r2SCAN predicts that monoclinic BLiO$_6$Si$_2$ in P2$_1$ has a mean atoms-in-molecules (AIM) charge on Li of 0.91 e, a mean atoms-in-molecules (AIM) charge on Si of 3.35 e, a mean atoms-in-molecules (AIM) charge on B of 2.46 e and a mean atoms-in-molecules (AIM) charge on O of -1.68 e.
r2SCAN predicts that monoclinic BaCuInP$_2$ in C2/m has a mean atoms-in-molecules (AIM) charge on Ba of 1.36 e, a mean atoms-in-molecules (AIM) charge on Cu of 0.23 e, a mean atoms-in-molecules (AIM) charge on In of 0.82 e and a mean atoms-in-molecules (AIM) charge on P of -1.20 e.
r2SCAN predicts that orthorhombic Co$_6$MoW in Pmm2 has a mean atoms-in-molecules (AIM) charge on W of 0.64 e, a mean atoms-in-molecules (AIM) charge on Mo of 0.64 e and a mean atoms-in-molecules (AIM) charge on Co of -0.21 e.
r2SCAN+rVV10 predicts that CsK2TlBr4 in P2/m has a mean atoms-in-molecules (AIM) charge on Cs of 0.82 e, a mean atoms-in-molecules (AIM) charge on K of 0.84 e, a mean atoms-in-molecules (AIM) charge on Tl of 0.68 e and a mean atoms-in-molecules (AIM) charge on Br of -0.80 e.
r2SCAN gives cubic K$_2$LaO$_6$Re in Fm-3m a mean atoms-in-molecules (AIM) charge on K of 0.87 e, a mean atoms-in-molecules (AIM) charge on La of 2.18 e, a mean atoms-in-molecules (AIM) charge on Re of 3.17 e and a mean atoms-in-molecules (AIM) charge on O of -1.18 e.
r2SCAN gives PtGeTe in Pbca a mean atoms-in-molecules (AIM) charge on Pt of -0.68 e, a mean atoms-in-molecules (AIM) charge on Ge of 0.64 e and a mean atoms-in-molecules (AIM) charge on Te of 0.04 e.
r2SCAN predicts that monoclinic Cu$_4$Ir$_2$La$_3$ in C2/m has a mean atoms-in-molecules (AIM) charge on La of 1.53 e, a mean atoms-in-molecules (AIM) charge on Ir of -1.45 e and a mean atoms-in-molecules (AIM) charge on Cu of -0.42 e.
r2SCAN+rVV10 predicts that orthorhombic Bi$_2$Ge$_2$Sr$_5$ in Cmce has a mean atoms-in-molecules (AIM) charge on Sr of 1.35 e, a mean atoms-in-molecules (AIM) charge on Ge of -1.45 e and a mean atoms-in-molecules (AIM) charge on Bi of -1.93 e.
r2SCAN predicts that rhombohedral IrNi$_2$Sr in R3m has a mean atoms-in-molecules (AIM) charge on Sr of 1.39 e, a mean atoms-in-molecules (AIM) charge on Ni of -0.19 e and a mean atoms-in-molecules (AIM) charge on Ir of -1.01 e.
r2SCAN+rVV10 predicts that triclinic FrHI$_4$ in P-1 has a mean atoms-in-molecules (AIM) charge on Fr of 0.84 e, a mean atoms-in-molecules (AIM) charge on H of 0.02 e and a mean atoms-in-molecules (AIM) charge on I of -0.22 e.
r2SCAN gives tetragonal CePtSi in I4$_1$md a mean atoms-in-molecules (AIM) charge on Ce of 1.64 e, a mean atoms-in-molecules (AIM) charge on Pt of -1.75 e and a mean atoms-in-molecules (AIM) charge on Si of 0.12 e.
r2SCAN+rVV10 predicts that triclinic C$_{22}$H$_{18}$ in P-1 has a mean atoms-in-molecules (AIM) charge on C of -0.04 e and a mean atoms-in-molecules (AIM) charge on H of 0.05 e.
r2SCAN+U predicts that monoclinic F$_9$Li$_2$Rb$_3$V in C2/m has a mean atoms-in-molecules (AIM) charge on Rb of 0.91 e, a mean atoms-in-molecules (AIM) charge on Li of 0.92 e, a mean atoms-in-molecules (AIM) charge on V of 2.42 e and a mean atoms-in-molecules (AIM) charge on F of -0.78 e.
r2SCAN gives cubic Fe$_4$TiW in F-43m a mean atoms-in-molecules (AIM) charge on Ti of 1.42 e, a mean atoms-in-molecules (AIM) charge on W of -0.15 e and a mean atoms-in-molecules (AIM) charge on Fe of -0.32 e.
r2SCAN gives Ta4CoGe in P4/mcc a mean atoms-in-molecules (AIM) charge on Ta of 0.67 e, a mean atoms-in-molecules (AIM) charge on Co of -1.45 e and a mean atoms-in-molecules (AIM) charge on Ge of -1.25 e.
r2SCAN+rVV10 gives C9H4FeN2O4 in P21/c a mean atoms-in-molecules (AIM) charge on Fe of 1.48 e, a mean atoms-in-molecules (AIM) charge on C of 0.59 e, a mean atoms-in-molecules (AIM) charge on O of -1.27 e, a mean atoms-in-molecules (AIM) charge on N of -1.34 e and a mean atoms-in-molecules (AIM) charge on H of 0.24 e.